Computed values

Formula  System  Method  Remark  Effective coordination number of Er  Largest displacement of Er from its ideal site [Å]  Mean bond length of Ti [Å]  Shortest bond of Ti [Å]  Effective coordination number of Ti  Largest displacement of Ti from its ideal site [Å]
BaTiO3 perovskite (2 Er_Ti + 1 O vacancy per 8 f.u.)  most favorable arrangement found, P1 symmetry, no external stress  r²SCAN+rVV10  not checked against measurements  5.9  0.07  1.906  1.819  4.6  0.27